| compound | space group | theory | ε$_2$ at 3 eV excluding the intraband (Drude) term | ε$_2$ at 5 eV excluding the intraband (Drude) term |
|---|---|---|---|---|
| TaV5Mo6 | Immm | DFT-r2SCAN | 23 | 17 |
| GaCuFe$_2$ | P4/mmm, no. 123 | DFT-r2SCAN | 9.5 | 11 |